When a Ga atom (bonded to 4 O at 1.82 to 1.84 Å) in amorphous InGaZnO4 of low density (4.75 g/cm³) (defect-free, quenched sample 3) is calculated with HSE06 on r²SCAN geometries (remark: such values missed their lab check; a learned potential made the glass), the C_Q (e²qQ/h) of ⁷¹Ga is -10.1 MHz.